Crystal & Space group & Method & E_form [eV atom⁻¹] \\
\hline
tetragonal Co-Ni-Pd-Cu compound Co3Ni2Pd2Cu5 & P4/nmm, #129 & r2SCAN meta-GGA & -0.04 \\